At the rev-vdW-DF2 level, h-BN (+2% uniaxial strain along [0001]) shows a mean electron mass of 0.55 m_e. At the DFT (PBEsol) level, SnZrMg4O8 (space group F-43m) shows a mean electron mass of 0.32 m_e. At the r2SCAN+D3(BJ) level, moschelite (HgI) (space group I4/mmm) (+1.5% uniaxial strain along [100]) shows a mean electron mass of 0.21 m_e. At the DFT (PBE) level, Sr2ScTaO6 (space group Amm2) (remark: doubtful) shows a mean electron mass of 0.59 m_e.